amorphous Nb2O5, reaction Nb-O + CH3OH → Nb-OCH3 + H-O of one molecule with one Nb-O bond, at one 2.15 Å bond picked as typical, with the attacked Nb bonded to 6 O, and the leaving O to 3 Nb at angles of 118° and 131° to the bond
functional: transition-state theory on r2SCAN+rVV10
remark: not checked against measurements; a learned potential made the glass; other bonds change too; includes the molecule's move from another atom, where it may react more easily; the attacked bond doesn't fully break; no tunnelling or back reaction
log₁₀ A (pre-exponential factor A in s⁻¹, with zero-point correction, 25 °C): 13.5
log₁₀ A (pre-exponential factor A in s⁻¹, with zero-point correction, 400 °C): 13.3
log₁₀ A (pre-exponential factor A in s⁻¹, with zero-point correction, 900 °C): 13.2

In-Ga-O in the amorphous phase (In:Ga at. ratio 1:5), Ga atom (neighbours O at 1.85, 1.85 and 1.87 Å; H at 1.54 Å; nearest metal Ga at 3.04 Å; 1.54 Å from the defect) at an O vacancy holding one H (charge -1; as H on metal; the missing O was bonded to 1 In and 2 Ga; nearest metals Ga at 1.6 Å, Ga at 2.0 Å, In at 2.2 Å, Ga at 3.3 Å and Ga at 3.3 Å)
functional: HSE06 ΔSCF on r2SCAN geometries
remark: not checked against measurements; a learned potential made the glass; metals trap two of the electrons, and in HSE06 such forms are almost never as stable as charge +1; without the cell's charged background, about 0.2 eV higher per unit of positive charge
E_B(Ga 2p) − ⟨E_B(Ga 2p, defect-free film)⟩: -0.69 eV

interstitial O at the asymmetric 52.2° grain boundary (3 -4 0)/(2 -11 10) (Σ75) in CsCl-type NiAl, site ranked 3 of 141 from the most stable by a learned potential, 0.81 solute atoms per nm²
functional: DFT-r2SCAN
remark: not checked against measurements; counted from an added atom in the bulk, though it's lower there on a host's site; may depend on the cell's size
segregation energy from an interstitial site in bulk NiAl (negative if bound): -2.01 eV

Si(100)-(2×1) with every dimer capped by one OH and one H, the OH groups aligned on one side of the row, Cl atom (bonded to Sn; Cl-Sn 2.33 Å; one of 3 alike) of intact adsorbed SnCl4, coverage 0.85 per nm²
functional: r2SCAN ΔSCF on r2SCAN+rVV10 geometries
remark: not checked against measurements; the surface is metastable, as it has a lower form; at best metastable, as a reacted form is lower
initial-state component of the Cl 2p3/2 binding energy shift with respect to Cl bound to Sn in gaseous SnCl₄: -0.88 eV